wurtzite Al0.67Sc0.33N(0001) capacitor with short-circuited Mo(110) electrodes, 8 cation planes thick, ordered alloy with zigzag chains of the rarer cation, bcc Mo strained to fit the film, abrupt single-domain model, with Ru in place of the metal of the electrode's first plane at its top interface, polarized away from the top interface by LDA on r2SCAN+rVV10 geometries (remark: not checked against measurements; an electrode reconstructed) -> shift of the top interface's electron barrier from the unmodified interface's 0.47 eV